* m-zirconia, La–Y defect pair (La_Zr–Y_Zr), charge -1, spin 1/2, about C1 symmetry, nucleus: O with 3 Zr at 2.14 to 2.25 Å and 1 La at 2.42 Å, 4.44 Å from the atom with the most spin: PBEsol on HSE06 geometries (remark: this charge is never the stable one) isotropic ¹⁷O hyperfine constant A_iso -2.84 MHz, ¹⁷O dipolar hyperfine coupling T (A∥ = a_iso + 2T) -3.82 MHz, nuclear quadrupole coupling constant of ¹⁷O 0.71 MHz, spin density integrated over the atom's Voronoi cell 0.024 electrons
* α-quartz germanium dioxide (P3₁21), substitutional Y impurity at the Ge site (Y_Ge), charge +1, spin 1, about C1 symmetry, nucleus: O with 1 Ge at 1.78 Å, with the most spin: DD-PBE0 on HSE06 geometries (remark: a lower, rearranged state exists; the ground state is unsure) isotropic ¹⁷O hyperfine constant A_iso -24.7 MHz, ¹⁷O dipolar hyperfine coupling T (A∥ = a_iso + 2T) -68.8 MHz, nuclear quadrupole coupling constant of ¹⁷O -14.7 MHz, spin density integrated over the atom's Voronoi cell 0.975 electrons
* low quartz (silica), Ga–S defect pair (Ga_Si–S_O), charge +2, spin 1/2, about C1 symmetry, nucleus: O with 2 Si at 1.59 to 1.63 Å, 3.85 Å from the atom with the most spin: PBEsol on HSE06 geometries isotropic ¹⁷O hyperfine constant A_iso -3.96 MHz, ¹⁷O dipolar hyperfine coupling T (A∥ = a_iso + 2T) -0.94 MHz, nuclear quadrupole coupling constant of ¹⁷O -5.41 MHz, spin density integrated over the atom's Voronoi cell 0.005 electrons
* sapphire (alumina), Mg–Mg defect pair (Mg_Al–Mg_Al), charge +1, spin 3/2, about C1 symmetry, nucleus: O with 4 Al at 1.87 to 2.14 Å, 2.46 Å from the atom with the most spin: hybrid DFT (HSE06) (remark: the ground state is unsure) isotropic ¹⁷O hyperfine constant A_iso -8.77 MHz, ¹⁷O dipolar hyperfine coupling T (A∥ = a_iso + 2T) -10.5 MHz, nuclear quadrupole coupling constant of ¹⁷O -1.71 MHz, EFG asymmetry parameter η 0.35, spin density integrated over the atom's Voronoi cell 0.215 electrons, spin-up minus spin-down s occupation in the atom's PAW sphere 0.005 electrons
* monoclinic hafnium oxide, Sn–Ta defect pair (Sn_Hf–Ta_Hf), charge 0, spin 1/2, about C1 symmetry, nucleus: O with 1 Ta at 2.10 Å, 2 Hf at 2.14 to 2.23 Å and 1 Sn at 2.41 Å, 2.41 Å from the atom with the most spin: r2SCAN on HSE06 geometries (remark: this charge is never the stable one; in a test radical the isotropic part was over 25% off the all-electron value) isotropic ¹⁷O hyperfine constant A_iso -44.9 MHz, ¹⁷O dipolar hyperfine coupling T (A∥ = a_iso + 2T) -3.71 MHz
* HfZrO4 (Pc), Mg on Hf's site next to W on Hf's site, polar orthorhombic phase, Hf and Zr in alternate (001) planes, charge -1, spin 1/2, about C1 symmetry, nucleus: O with 1 W at 1.95 Å, 1 Zr at 2.21 Å and 1 Hf at 2.24 Å, 1.95 Å from the atom with the most spin: hybrid DFT (HSE06) isotropic ¹⁷O hyperfine constant A_iso 0.02 MHz, ¹⁷O dipolar hyperfine coupling T (A∥ = a_iso + 2T) -8.98 MHz, nuclear quadrupole coupling constant of ¹⁷O 3.85 MHz, EFG asymmetry parameter η 0.26, spin density integrated over the atom's Voronoi cell 0.059 electrons, p-orbital spin population in the atom's PAW sphere 0.025 electrons
* bixbyite yttrium oxide, Al–Ca defect pair (Al_Y–Ca_Y), charge 0, spin 1/2, on the Y site with 6 O at a mean 2.28 Å and the Y site with 6 O at a mean 2.28 Å, about C1 symmetry, nucleus: O with 1 Al at 1.88 Å and 3 Y at 2.40 to 2.59 Å, 2.72 Å from the atom with the most spin: DD-PBE0 on HSE06 geometries (remark: a lower, rearranged state exists) isotropic ¹⁷O hyperfine constant A_iso -13.3 MHz, ¹⁷O dipolar hyperfine coupling T (A∥ = a_iso + 2T) -15.5 MHz, nuclear quadrupole coupling constant of ¹⁷O -2.49 MHz, spin density integrated over the atom's Voronoi cell 0.090 electrons
* magnesium oxide (Fm-3m), Ti–vacancy defect pair (Ti_Mg–Va_O), charge +1, spin 1/2, about C2v symmetry, nucleus: O with 1 Ti at 2.01 Å and 5 Mg at 2.14 to 2.22 Å, 2.01 Å from the atom with the most spin, mean of 2 alike: DD-PBE0 on HSE06 geometries isotropic ¹⁷O hyperfine constant A_iso 3.51 MHz, ¹⁷O dipolar hyperfine coupling T (A∥ = a_iso + 2T) -0.41 MHz, nuclear quadrupole coupling constant of ¹⁷O -0.41 MHz, spin density integrated over the atom's Voronoi cell -0.005 electrons